Calculated properties

Q: What does PBEsol give for AgBi₂Sb₂ (P3̄m1) (P = 2 GPa)?
A: The DOS within ~0.2 eV of E_F is 0.464 states/eV per atom.

Task: estimate the rSCAN result for GaLi₂ (P6̄2m) (remark: doubtful).
Answer: DOS within ~0.2 eV of E_F 0.285 states/eV per atom

Task: estimate the PBE result for Ag₃W (I4/mmm) (same cell size and shape as WPt₃).
Answer: DOS within ~0.2 eV of E_F 1.045 states/eV per atom and average v_F 2.453 10⁵ m/s

Q: What does PBEsol give for Ge₉Sn (Imm2)?
A: The DOS within ~0.2 eV of E_F is 0.031 states/eV per atom.

Q: What does r2SCAN give for a two-dimensional structure of Se₂Ta?
A: The DOS within ~0.2 eV of E_F is 0.558 states/eV per atom.

Task: estimate the PBEsol result for Co₃Fe₅ (Cmmm).
Answer: DOS within ~0.2 eV of E_F 0.638 states/eV per atom, spin polarization near the Fermi level -47.46 % and maximum local spin moment 2.663 Bohr magnetons

Q: What does PBEsol give for a two-dimensional structure of S₃SeTaW (uniaxially strained in-plane by +2%, normal to a shortest lattice vector)?
A: The DOS within ~0.2 eV of E_F is 0.474 states/eV per atom, the strain-induced change in total energy is 4.143 meV per atom and the σ_2D (uniaxial, tensile positive) is 2.278 N/m.

Task: estimate the r2SCAN result for MoO₅Si (Amm2).
Answer: DOS within ~0.2 eV of E_F 0.161 states/eV per atom

Q: What does PBE+D3(BJ) give for TaTe2 (R-3m) (+1.5% uniaxial strain along [11-20])?
A: The DOS within ~0.2 eV of E_F is 0.639 states/eV per atom, the average v_F is 4.965 10⁵ m/s, the strain-induced change in total energy is 1.559 meV per atom and the uniaxial normal stress (compression negative) is 1.400 GPa.

Task: estimate the r2SCAN result for Mo2RhPt (Pmm2) (+0.8% biaxial strain in the (100) plane).
Answer: DOS within ~0.2 eV of E_F 0.857 states/eV per atom

Task: estimate the LDA result for YFe2B2 (I4/mmm) (-4.5% biaxial strain in the (100) plane, other dimensions held).
Answer: DOS within ~0.2 eV of E_F 0.749 states/eV per atom, spin polarization near the Fermi level -42.82 % and maximum local spin moment 0.862 Bohr magnetons

Q: What does r²SCAN+D3(BJ) give for MoNbSe₃Te (P3m1) (-1% (0001) biaxial strain)?
A: The DOS within ~0.2 eV of E_F is 0.570 states/eV per atom, the strain-induced change in total energy is 3.074 meV per atom and the average of the two in-plane principal stresses (tension taken as positive) is -1.962 GPa.

Task: estimate the optB88-vdW result for In₄NP₃ (P4̄3m) (+1.6% (001) biaxial strain) (remark: doubtful).
Answer: DOS within ~0.2 eV of E_F 0.037 states/eV per atom

Q: What does PBE give for HfN (P6₃/mmc) (-3% (0001) biaxial strain, out-of-plane dimension fixed)?
A: The DOS within ~0.2 eV of E_F is 0.268 states/eV per atom, the strain-induced change in total energy is 47.38 meV per atom and the average of the two in-plane principal stresses (tension taken as positive) is -22.71 GPa.

Task: estimate the vdW-DF-C09 result for GeNiPtSi (Pmc2₁) (-0.5% (001) biaxial strain).
Answer: DOS within ~0.2 eV of E_F 0.248 states/eV per atom

Q: What does TPSS give for Co₂NiPt₃ (P3̄m1)?
A: The DOS within ~0.2 eV of E_F is 1.264 states/eV per atom, the spin polarization near the Fermi level is -78.53 % and the maximum local spin moment is 2.039 Bohr magnetons.

Task: estimate the PBE result for Ge₇Pb₃ (Cm) (same cell size and shape as Sn₃Ge₇).
Answer: DOS within ~0.2 eV of E_F 0.104 states/eV per atom

Q: What does PBEsol give for N₂TiW (P6̄m2) (remark: doubtful: the average over energy may be far from the value at the Fermi level itself, and can even change the other way)?
A: The DOS within ~0.2 eV of E_F is 0.466 states/eV per atom.

Task: estimate the vdW-DF2 result for Ag₅NiSn₂ (Pmm2) (P = 12 GPa).
Answer: DOS within ~0.2 eV of E_F 0.359 states/eV per atom

Q: What does r²SCAN+rVV10 give for Ni₂SSe (P6̄m2)?
A: The DOS within ~0.2 eV of E_F is 0.640 states/eV per atom and the average v_F is 3.692 10⁵ m/s.

Q: What does LDA give for Cd2PbP2 (P-4m2) (on the lattice of Mg2PbP2)?
A: The DOS within ~0.2 eV of E_F is 0.452 states/eV per atom.

Q: What does PBEsol give for D03-ordered AlFe₃ (remark: doubtful: the average over energy may be far from the value at the Fermi level itself, and can even change the other way)?
A: The DOS within ~0.2 eV of E_F is 0.887 states/eV per atom and the spin polarization near the Fermi level is -35.94 %.

Q: What does PBEsol give for WHfC2 (P-6m2)?
A: The DOS within ~0.2 eV of E_F is 0.318 states/eV per atom and the average v_F is 7.021 10⁵ m/s.

Experimentally, PdFe (P4/mmm) has an ordered moment of 2.9 μB (for Fe, neutron diffraction).
Q: What does MS2 give for PdFe (Pm-3m) (remark: not the ground state)?
A: The DOS within ~0.2 eV of E_F is 0.947 states/eV per atom, the average v_F is 3.634 10⁵ m/s, the spin polarization near the Fermi level is -73.44 % and the maximum local spin moment is 3.129 Bohr magnetons.